TiTaMo2 [C2/m] / MACE-MPA-0 (machine-learned potential) / E_f -0.09 eV per atom
trigonal ZnPbHg₂S₂Te₂ [P3m1], (1,1) superlattice / DFT-PBE / E_f -0.23 eV per atom
Mo2SSe2Te [Pm] / r²SCAN+D3(BJ) / E_f -0.69 eV per atom
tetragonal ZrNbN₂ [P4/mmm] / DFT-PBE / E_f -1.37 eV per atom